platinum(II) sulfide (PtS) (space group P4₂/m), tantalum incorporated on the platinum sublattice (Ta_Pt) (site 1 of 3), 1-in-16 replacement | r²SCAN | substitution energy 0.96 eV
Ti₁₁Sb₅ (space group C2), neutral titanium on the antimony site (Ti_Sb) (site 2 of 2), 32-atom simulation cell | GAM | density of states within about 0.4 eV of the Fermi level 1.076 states/eV per atom
TiAu₄ (space group C2/m), nickel incorporated on the titanium sublattice (Ni_Ti), 1-in-6 replacement | r²SCAN | density of states within about 0.4 eV of the Fermi level 0.547 states/eV per atom
Hf2TiNi (space group P4/mmm) | PET-OMat-S (machine-learned potential) | elastic constant C44 64.04 GPa | Poisson's ratio (Hill average) 0.347 | longitudinal speed of sound in a polycrystal 4.021 km/s | transverse speed of sound in a polycrystal 1.945 km/s | elastic Debye temperature 249.5 K